{"formula": "bare Pt(111)", "case": "C atom (in C5MoO5; bonded to O and Mo) of reacted Mo(CO)6 (split into C5MoO5 (on Pt) and CO (on Pt)), coverage 0.94 per nm²", "xc": "r²SCAN on r²SCAN+rVV10 geometries", "remark": "other products may be lower", "ground-state Bader charge of C [e]": 1.01}
{"formula": "(111) face of TiN with a full O adlayer, one-third H-capped, occupying the positions of the missing next N layer", "case": "C atom (in C11H24HfN3, which has no bond to the surface; bonded to H, 2 C and Hf; one of 5 alike) of reacted HfCp(NMe2)3 (turned into C11H24HfN3 (with H from the slab, with no bond to the surface)), surface concentration Γ = 0.62 nm⁻²", "xc": "r²SCAN on r²SCAN+rVV10 geometries", "remark": "an idealized termination; other products may be lower", "ground-state Bader charge of C [e]": -0.21, "CLS_max − CLS_min for C 1s over like atoms (initial state) [eV]": 0.42}
{"formula": "surface-hydroxylated m-ZrO2(-111) (4.5 OH_br/nm²)", "case": "C atom (bonded to 2 H and 2 C; one of 2 alike) of intact adsorbed butanal, surface concentration Γ = 0.75 nm⁻²", "xc": "r²SCAN on r²SCAN+rVV10 geometries", "remark": "a bond of the surface opens", "ground-state Bader charge of C [e]": 0.12, "Bader charge on C in the core-hole state, including the charge of the hole [e]": -1.06, "adsorbate's uptake of Bader electrons in response to core ionisation (overstates the charge transfer)": 0.18}
{"formula": "α-Al2O3", "case": "F–C complex (FO–CO), charge -3, atom: C with 5 Al at 1.89 to 2.07 Å, part of the defect", "xc": "DFT-r2SCAN", "remark": "leaves out electrons in basins with no nucleus", "ground-state Bader charge of C [e]": -2.93}
{"formula": "clean β-Ga2O3(010) surface", "case": "C atom (in C6H18HfN3; bonded to 3 H and N; 2.0 Å above the adsorbate-free surface's top heavy atom; one of 5 alike) of the adsorbed product of the step Hf(NMe2)4 → Hf(NMe2)3* + NMe2*, surface concentration Γ = 0.73 nm⁻²", "xc": "r²SCAN on r²SCAN+rVV10 geometries", "remark": "the surface is metastable, as it has a lower form; the product may have lower forms", "ground-state Bader charge of C [e]": 0.28, "Bader charge on C in the core-hole state, including the charge of the hole [e]": -0.81, "adsorbate's uptake of Bader electrons in response to core ionisation (overstates the charge transfer)": 0.17, "CLS_max − CLS_min for C 1s over like atoms (initial state) [eV]": 0.16}
{"formula": "a-SiO2 with F coverage of 4.1 nm⁻²", "case": "C atom (in C8H24MoN4; bonded to 3 H and N; one of 8 alike) of reacted Mo(NMe2)4 (inserted into a surface Si-O bond), surface concentration Γ = 0.69 nm⁻²", "xc": "r²SCAN on r²SCAN+rVV10 geometries", "remark": "one small patch, and a learned potential made the glass; the surface is metastable, as it has a lower form; other products may be lower", "ground-state Bader charge of C [e]": 0.39, "Bader charge on C in the core-hole state, including the charge of the hole [e]": -0.73, "adsorbate's uptake of Bader electrons in response to core ionisation (overstates the charge transfer)": 0.09, "CLS_max − CLS_min for C 1s over like atoms (initial state) [eV]": 0.96}
{"formula": "clean β-Si3N4(0001) surface", "case": "C atom (in C8H12Pt; bonded to H, 2 C and Pt) of reacted Pt(MeCp)Me3 (split into C9H15Pt (on N and Si) and H (on N)), surface concentration Γ = 0.67 nm⁻²", "xc": "r²SCAN on r²SCAN+rVV10 geometries", "remark": "the surface is metastable, as it has a lower form; other products may be lower", "ground-state Bader charge of C [e]": -0.03}
{"formula": "clean 4H-SiC(11-20) surface", "case": "C atom (in C2H3O2; bonded to 2 O and C, and to C of the surface) of reacted acetic acid (split into C2H3O2 (on C and Si) and H (on C)), surface concentration Γ = 0.93 nm⁻²", "xc": "r²SCAN on r²SCAN+rVV10 geometries", "remark": "other products may be lower", "ground-state Bader charge of C [e]": 1.07, "Bader charge on C in the core-hole state, including the charge of the hole [e]": 0.03, "adsorbate's uptake of Bader electrons in response to core ionisation (overstates the charge transfer)": 0.69}
{"formula": "hydroxylated hexagonal La2O3(0001) (10.0 OH/nm²)", "case": "C atom (bonded to 3 H and C; one of 2 alike) of intact adsorbed iPrOH, surface concentration Γ = 0.83 nm⁻²", "xc": "r²SCAN on r²SCAN+rVV10 geometries", "remark": "one of several forms of this termination; the surface is metastable, as it has a lower form", "ground-state Bader charge of C [e]": -0.04}